First-principles data

ZrSSe, nanosheet, biaxially strained in plane by +1% | GGA-PBE (remark: doubtful) | electron affinity (EA) 5.2 eV
ordered GeS1.5Se0.5, nanosheet | HSE (remark: doubtful: the step to a band edge, which was taken from another method's bands, may not hold here) | electron affinity (EA) 5.4 eV
W2Se3S, sheet, +1.2% biaxial strain in its plane | GGA-PBEsol (remark: doubtful) | electron affinity (EA) 3.7 eV
ordered Zr0.5Ti0.5PCl, nanosheet, biaxially strained in plane by +1% | r²SCAN (remark: doubtful) | electron affinity (EA) 5.7 eV
TiHf2S4Se2, sheet | WC | electron affinity (EA) 5.5 eV
BiSbTe3, sheet, +1.5% uniaxial strain in its plane, at right angles to a shortest lattice vector, other dimensions held | PBE+D4 | electron affinity (EA) 4.4 eV
Bi2GaSbTe6, nanosheet, lattice fixed to that of Bi2InSbTe6 | r²SCAN | electron affinity (EA) 4.5 eV
SnSe, sheet, +1.5% biaxial strain in its plane | HSE | electron affinity (EA) 3.3 eV